First-principles data

| compound | space group | case | lab value | theory | calculated smallest direct gap [eV] |
|---|---|---|---|---|---|
| SnPtS4 | P3m1 | -0.8% biaxial strain in the (0001) plane | - | PBE0 | 3.054 |
| gallium antimonide (GaSb) | - | - | band gap 0.72 eV (sphalerite) | DFT-r2SCAN | 0.414 |